DFT results

Task: estimate the r²SCAN+rVV10 result for the reaction HfI4 → HfI3* + I* at a full inhibitor layer of butylphosphonic acid (bound by BuPO3H2 → PC4H10O3* + ½ H2; 5.4 per nm²) on clean Cu(111) (1.48 nm² periodic slab model) (remark: a surface atom is drawn up, over an unknown barrier; an inhibitor lifts off the surface, over an unknown barrier; an unconfirmed saddle; includes a rearrangement of the surface; the inhibitors move aside, over an unknown barrier).
Answer: q_Bader of the reacting Cu atom at the transition state 0.77 e, q_Bader of the reacting Hf atom at the transition state 2.21 e and q_Bader of the reacting I atom at the transition state -0.68 e